Simulation summary

When Cd2SSe (P3m1, no. 156) (biaxially strained by +0.75% in the (0001) plane) is calculated with Stillinger-Weber (force field), the elastic strain energy is 1.129 meV/atom and the average in-plane stress (σ_xx + σ_yy)/2 (tensile > 0) is 0.915 GPa.

We ran PET-OMat-S (machine-learned potential) on VScGe4 (F222, no. 22) (biaxially strained by +1% in the (010) plane) and found that its elastic strain energy is 2.403 meV/atom and its average in-plane stress (σ_xx + σ_yy)/2 (tensile > 0) is 2.290 GPa.

When LiCl (P63mc, no. 186) (uniaxial strain ∥ [0001]: -0.8%) is calculated with PBE, the elastic strain energy is 0.146 meV/atom and the uniaxial stress (tension positive) is -0.210 GPa.

When sinoite (Si2N2O) (under biaxial strain of +3% in the (010) plane, other dimensions fixed) is calculated with PBE (remark: doubtful), the elastic strain energy is 25.40 meV/atom.

When tetragonal GeO2 (under biaxial strain of +2% in the (001) plane, other dimensions fixed) is calculated with PBEsol (remark: doubtful), the elastic strain energy is 10.04 meV/atom.

When Ni2FeCrP2 (P-62m, no. 189) (biaxially strained by +3% in the (0001) plane) is calculated with PET-OMat-S (machine-learned potential), the elastic strain energy is 16.33 meV/atom and the average in-plane stress (σ_xx + σ_yy)/2 (tensile > 0) is 7.174 GPa.

We ran PET-OMat-S+D3(BJ) (machine-learned potential) on Ga2TeSe (P-6m2, no. 187) (biaxially strained by +2.4% in the (0001) plane) and found that its elastic strain energy is 8.427 meV/atom and its average in-plane stress (σ_xx + σ_yy)/2 (tensile > 0) is 2.023 GPa.

We ran AM05 on ZnCdS2 (P3m1, no. 156) (uniaxial strain ∥ [0001]: +1%) and found that its elastic strain energy is 0.696 meV/atom and its uniaxial stress (tension positive) is 0.962 GPa.

We ran PET-OMAD-S (machine-learned potential) on SrAgSF (P4/nmm) (-3.6% uniaxial strain along [001]) and found that its elastic strain energy is 3.548 meV/atom and its uniaxial stress (tension positive) is -1.711 GPa.

We ran rigid-ion Morse (force field) on Zn3Mg2O5 (R3m, no. 160) (biaxially strained by +0.8% in the (0001) plane) and found that its elastic strain energy is 1.118 meV/atom and its average in-plane stress (σ_xx + σ_yy)/2 (tensile > 0) is 1.876 GPa.

When BeGeS3 (R3m, no. 160) (under biaxial strain of -2.4% in the (0001) plane, other dimensions fixed) is calculated with LDA, the elastic strain energy is 17.29 meV/atom and the average in-plane stress (σ_xx + σ_yy)/2 (tensile > 0) is -6.621 GPa.

When VMnC2 (P-6m2, no. 187) (uniaxial strain ∥ [0001]: -1%) is calculated with MACE-MPA-0 (machine-learned potential), the elastic strain energy is 1.098 meV/atom and the uniaxial stress (tension positive) is -4.042 GPa.

When Ti2LaKO6 (P4/mmm, no. 123) (under biaxial strain of +2.4% in the (001) plane, other dimensions fixed) is calculated with PBEsol, the elastic strain energy is 16.23 meV/atom and the average in-plane stress (σ_xx + σ_yy)/2 (tensile > 0) is 9.026 GPa.

When B3 ZnO (uniaxial strain ∥ [111]: +3%) is calculated with RPBE, the elastic strain energy is 6.173 meV/atom and the uniaxial stress (tension positive) is 4.838 GPa.

We ran GFN1-xTB (tight binding) on ScGa3N4 (Pm-3m) (+1.5% biaxial strain in the (110) plane, other dimensions held) and found that its elastic strain energy is 3.558 meV/atom and its average in-plane stress (σ_xx + σ_yy)/2 (tensile > 0) is 3.787 GPa.

We ran PET-OMat-S (machine-learned potential) on zircon-type VTmO4 (uniaxial strain ∥ [110]: +2%) and found that its elastic strain energy is 1.294 meV/atom and its uniaxial stress (tension positive) is 1.566 GPa.

When GaIn2ScN4 (Cm, no. 8) (biaxially strained by -0.5% in the (001) plane) is calculated with PBEsol, the elastic strain energy is 0.548 meV/atom and the average in-plane stress (σ_xx + σ_yy)/2 (tensile > 0) is -1.136 GPa.

When SiO2 (Ima2, no. 46) (under biaxial strain of +1.5% in the (001) plane, other dimensions fixed) is calculated with PET-OMat-S (machine-learned potential), the elastic strain energy is 3.242 meV/atom and the average in-plane stress (σ_xx + σ_yy)/2 (tensile > 0) is 1.867 GPa.

We ran WC on Sn3SeTe2 (P-3m1, no. 164) (biaxially strained by -2.25% in the (0001) plane) and found that its elastic strain energy is 7.102 meV/atom and its average in-plane stress (σ_xx + σ_yy)/2 (tensile > 0) is -1.504 GPa.

We ran PBE+D3(BJ) on As2Se3 (C2/m, no. 12) (uniaxial strain ∥ [001]: +1%) and found that its elastic strain energy is 0.322 meV/atom and its uniaxial stress (tension positive) is 0.483 GPa.

We ran PET-MAD-S 1.6 (machine-learned potential) on Zn2BeMgS4 (R3m, no. 160) (uniaxial strain ∥ [1-100]: -2.4%) and found that its elastic strain energy is 3.174 meV/atom and its uniaxial stress (tension positive) is -2.151 GPa.

When pyrochlore Hf2Y2O7 (Fd-3m, no. 227) (uniaxial strain ∥ [001]: -2%) is calculated with PBE, the elastic strain energy is 4.443 meV/atom and the uniaxial stress (tension positive) is -5.229 GPa.

When Mn2YbSb2 (P-3m1, no. 164) (biaxially strained by -1% in the (0001) plane) is calculated with SevenNet-l3i5 (machine-learned potential), the elastic strain energy is 0.586 meV/atom and the average in-plane stress (σ_xx + σ_yy)/2 (tensile > 0) is -0.358 GPa.

When SnGeSi4 (Imm2, no. 44) (biaxially strained by +0.5% in the (001) plane) is calculated with PET-MAD-S 1.6 (machine-learned potential), the elastic strain energy is 0.435 meV/atom and the average in-plane stress (σ_xx + σ_yy)/2 (tensile > 0) is 0.603 GPa.

When MoW3O12 (Pmm2, no. 25) (+3% [010] uniaxial strain, lateral dimensions fixed) is calculated with SevenNet-0 (machine-learned potential), the elastic strain energy is 12.57 meV/atom and the uniaxial stress (tension positive) is 9.157 GPa.

We ran MACE-MPA-0 (machine-learned potential) on Sn2Cd3Pt3 (Pm, no. 6) (biaxially strained by -3% in the (001) plane) and found that its elastic strain energy is 10.01 meV/atom and its average in-plane stress (σ_xx + σ_yy)/2 (tensile > 0) is -2.612 GPa.

When Ag2Li2Ta3NbO12 (R3) (+1.6% biaxial strain in the (0001) plane, other dimensions held) is calculated with PBEsol, the elastic strain energy is 4.473 meV/atom and the average in-plane stress (σ_xx + σ_yy)/2 (tensile > 0) is 4.207 GPa.

We ran PBE on cubic WO3 (uniaxial strain ∥ [111]: +1.5%) and found that its elastic strain energy is 1.865 meV/atom and its uniaxial stress (tension positive) is 2.887 GPa.

When a sheet of ZrS2 (+2% uniaxial strain along a shortest lattice vector) is calculated with PBE, the elastic strain energy is 3.281 meV/atom and the 2D uniaxial stress σ (positive in tension) is 1.369 N/m.

When C40 WSi2 (biaxially strained by +0.75% in the (10-10) plane) is calculated with PET-OMAD-S (machine-learned potential), the elastic strain energy is 2.215 meV/atom and the average in-plane stress (σ_xx + σ_yy)/2 (tensile > 0) is 3.453 GPa.

When Bi2Ga2CaBa (P2/m, no. 10) (uniaxial strain ∥ [100]: +2.4%) is calculated with PET-MAD-S 1.6 (machine-learned potential), the elastic strain energy is 2.267 meV/atom and the uniaxial stress (tension positive) is 0.962 GPa.

We ran PET-OMat-S (machine-learned potential) on AlMg (R-3m, no. 166) (uniaxial strain ∥ [1-100]: +1.5%) and found that its elastic strain energy is 1.004 meV/atom and its uniaxial stress (tension positive) is 1.131 GPa.